Computed values

HfZrSi2O8 [I-4], neutral Va_Zr defect, 60-atom supercell, referenced to the pure elements / DFT-r2SCAN (remark: doubtful: it includes the strain energy of another functional's geometry) / formation energy 17.5 eV
TiSn2SiO8 [P3m1] / MACE-MPA-0 (machine-learned potential) / volume 25 Å³ per atom
Co [Fm-3m], neutral Co vacancy, 27-atom cell, from the pure elements / MEAM (force field) / formation energy 1.5 eV [experimental value: Co (fcc, Fm-3m): vacancy formation energy 1.25 eV (polycrystal, 833 to 1333 K, inferred from quenched-in internal friction, attribution to single vacancies uncertain, quenching)]
CaBe2CS (11-20) surface [P3m1], 5.1 Å thick film / PET-OMat-S (machine-learned potential) / surface energy 0.8 J/m²
ZrS2 [P21/c], (010) surface, 6.3 Å film / DFT-PBEsol / surface energy 1.1 J/m²
wurtzite GaN [P63mc], (10-10) surface, 8.4 Å film / PBE+D3 (remark: doubtful: it includes the strain energy of another functional's geometry) / surface energy 1.9 J/m²
HfSeS [P3m1], 2D sheet, 2 ML / HSE06@PBE / ionization potential 6.2 eV
ordered Mo0.5W0.5Si2 [Cmmm] / PET-OMAD-S (machine-learned potential) / shear modulus (Hill average) 164.4 GPa / Young's modulus (Hill average) 390.8 GPa / highest zone-centre vibration of the computed cell 421.3 cm⁻¹ / energy of mixing from WSi2 and MoSi2 in the I4/mmm structure -3.918 meV/atom / Poisson's ratio (Hill average) 0.189 / longitudinal speed of sound in a polycrystal 7.251 km/s
ordered Ge0.25Si0.75 [R3m] / DFT-PBE / volume 21 Å³ per atom
CaMgZn4As4 [P2/m], Lu substituting for Ca, 1 in 4 / DFT-r2SCAN / substitution energy 0.9 eV
ordered TaAs1.5P0.5 (010) surface [Cm], 10.0 Å thick film / HSEsol / work function 4.7 eV
AgCuNiSn [F-43m] / DFT-PBE / bulk modulus 116 GPa